Computed values

β-silicon nitride (P63/m), N self-interstitial, total magnetic moment 1 μB for q = 0 and 0 μB for q = -1, metastable configuration at q = 0 by HISS → mass-weighted structural difference ΔQ = (Σ m_i ΔR_i²)^½ between charge states 0 and -1 2.28 amu^½ Å, largest atomic displacement between the 0 and -1 charge states 0.34 Å
monoclinic hafnium oxide, Br replacing O, oxygen site having 3 hafnium neighbours, mean distance 2.08 Å, excess of spin-up over spin-down worth 1 μB at charge +2 and 0 μB at charge +1 by r²SCAN (remark: it has rearranged away from the named sites; one charge is never the lowest (negative U)) → mass-weighted structural difference ΔQ = (Σ m_i ΔR_i²)^½ between charge states +2 and +1 3.84 amu^½ Å, largest atomic displacement between the +2 and +1 charge states 0.30 Å